With r²SCAN with semicore states, we obtain for a Zn atom (bonded to 3 O at 1.88 Å) in reduced-density amorphous InGaZnO4 (ρ = 4.75 g cm⁻³) (defect-free, melt-quenched sample 1) (remark: such values missed their lab check; a learned potential made the glass) a ⁶⁷Zn NQCC (C_Q) of 55.9 MHz.
Calculations on the reaction O-SiHMe2* + H → O-SiHMe(CH2)* + H2 (hydrogen abstraction by a radical; following O-H* + SiH2Me2 → O-SiHMe2* + H2; the grafted Si is bonded to one O of the surface) on hydroxylated α-cristobalite SiO2(101) (single silanols, 4.9 OH/nm²) (1.63 nm² supercell) with r²SCAN+rVV10 (remark: charges from the smooth valence density) yield an atoms-in-molecules (Bader) charge on the reacting carbon in the activated complex of -0.81 e.
Calculations on a Ga atom (bonded to 4 O; 3.41 Å from the defect) at an O vacancy (charge 0; the missing O was bonded to 3 Ga; nearest metals Ga at 1.5 Å, Ga at 1.6 Å, Ga at 2.3 Å, In at 3.1 Å and Ga at 3.4 Å) in amorphous indium gallium oxide with an atomic In:Ga ratio of 1:5 with HSE06 on r²SCAN geometries (remark: such values missed their lab check; a learned potential made the glass) yield a ⁷¹Ga quadrupolar coupling constant C_Q of 13.5 MHz.
With RPBE//rev-vdW-DF2, we obtain for the reaction CH3C(O)NCH2* + O* → CH3C(O)NCH* + OH* on Ru(10-15) (remark: not checked against measurements) a reaction energy for separately adsorbed reactants and products of 0.52 eV.